Computed values

compound; space group; functional; net magnetization [Bohr magnetons per atom]
hexagonal Sb2Te; P-3m1, #164; r2SCAN+D4; 0.00